Computed values

* I in the Al matrix (T = 900 K): DFT (r2SCAN) ΔG_seg (bulk → GB) -1.78 eV, E_seg,min -2.25 eV, solute misfit volume 18.7 Å³
* K in the Al matrix (T = 900 K): DFT (r2SCAN) ΔG_seg (bulk → GB) -1.71 eV, E_seg,min -2.53 eV, solute misfit volume 22.2 Å³
* I in the Cu matrix (T = 500 K): DFT (r2SCAN) ΔG_seg (bulk → GB) -1.30 eV, E_seg,min -1.49 eV, solute misfit volume 16.4 Å³